Computed values

optB86b-vdW on r2SCAN geometries gives a Li interstitial defect in ZrC (Fm-3m) (remark: not checked against measurements) a solution energy of Li relative to bulk Li of 3.20 eV.
optB86b-vdW on r2SCAN geometries gives an Ir interstitial defect in Ta<sub>2</sub>C (P-3m1) (remark: not checked against measurements) a solution energy of Ir relative to bulk Ir of 5.10 eV.
r²SCAN predicts that Re on Si's site in Ni2Si (Pnma) (remark: not checked against measurements) has a dissolution energy of Re with elemental bulk Re and Si as reference states of 3.36 eV.
optB86b-vdW on r2SCAN geometries predicts that a substitutional W impurity at the Ru site in Ru<sub>2</sub>Al<sub>3</sub> (I4/mmm) (remark: not checked against measurements) has a dissolution energy of W with elemental bulk W and Ru as reference states of 2.37 eV.
PBEsol on rescaled r2SCAN geometries gives chlorine trapped by the titanium vacancy in TiSi<sub>2</sub> (Cmcm) (Cl adjacent to 8 Si, relative to the defect-free crystal and gas-phase Cl<sub>2</sub>, pure Ti as reservoir for the removed Ti) (remark: not checked against measurements) an E<sub>sol</sub> (no ZPE) of 5.47 eV and an energy of dissolution (r2SCAN ZPVE included) of 5.49 eV.
HSE06 on r2SCAN geometries gives an extra Ir atom in hydrogenated amorphous silicon carbide (SiC:H) with 42% H (charge -1, Fermi level at mid-gap, mean over cells' lowest sites) (remark: not checked against measurements; the glass is a bond-switching model) an E<sub>sol</sub> (ref. free Ir atom) of -5.79 eV.
RPBE on r2SCAN geometries predicts that a substitutional Pd impurity at the N site in TaN (P-6m2) (Δμ<sub>i</sub> ≤ 0 and vacancy E<sub>f</sub> ≥ 0 as the only bounds on the rich limits, no limits from other compounds) (remark: not checked against measurements) has a heat of solution of bulk palladium at the Ta-rich limit of 7.25 eV and a heat of solution of bulk palladium at the N-rich limit of 9.14 eV.
RPBE on r2SCAN geometries gives Pd on N's site in W2N (I41/amd) (remark: not checked against measurements; the host's order may not be its lowest) an E<sub>sol</sub>(Pd) vs. bulk Pd and N<sub>2</sub> of 5.47 eV.